Simulation summary

* WMo3S8, sheet: HSE06@PBE ionization energy 6.1 eV
* cubic In3GaBi4 (P-43m): WC DOS near EF (about ±0.2 eV) 0.093 states/eV per atom
* monoclinic HfPtS2Se2 (Pm), +4.5% shear strain between [010] and [100]: LDA (VWN) theoretical smallest valence-to-conduction band gap at the same k-point 0.627 eV
* purple plague (AuAl2) (Fm-3m), +1% uniaxial strain along [111]: optB88-vdW DOS near EF (about ±0.2 eV) 0.311 states/eV per atom, average vF 10.97 10⁵ m/s, strain energy per atom 0.828 meV atom⁻¹, uniaxial normal stress (compression negative) 1.281 GPa
* Bi4SeS5 (P21/m): DFT-r2SCAN effective mass of electrons 0.38 m₀
* ZnTe (P63mc), +0.75% uniaxial strain along [11-20]: DFT-PBEsol ⟨ε⊥⟩ -0.212 %
* rhombohedral NaNCO (R3m): DFT-PBEsol lowest zone-center optical phonon frequency (negative if imaginary) 116.8 cm⁻¹, average electronic part of the relative permittivity 2.202, mean long-wavelength refractive index 1.484, birefringence (ne − no) 0.262 [observed: refractive index = 1.389 (F5_1 type, at 589 nm, in the basal plane)]
* monoclinic Ga3AlO6 (Cm), at 8 GPa: SevenNet-0 (machine-learned potential) mean atomic volume 10 Å3/atom
* monoclinic W3NbSi8 (P2/m): PET-OMAD-S (machine-learned potential) G_VRH 153.8 GPa, modulus of elasticity (Hill average) 367.6 GPa, ν_VRH 0.195, polycrystalline P-wave velocity 6.778 km s⁻¹, aggregate shear-wave velocity VS 4.173 km s⁻¹, elastic-constant Debye temperature TD 574.1 K
* zinc-blende InSb, +3% biaxial strain in the (001) plane: PET-OMat-S (machine-learned potential) lowest zone-center optical phonon frequency (negative if imaginary) 154.5 cm⁻¹
* cubic LaFe4Sb12 (Im-3), +2.25% biaxial strain in the (111) plane, other dimensions held: DFT-PBEsol magnetic moment per atom 0.1 μB/atom
* 10H-SiC (P3m1), +2% uniaxial strain along [0001]: HSE06@PBE theoretical energy band gap 2.9 eV [observed: unstrained SiC (hexagonal, P63mc): band gap = 3.26 eV]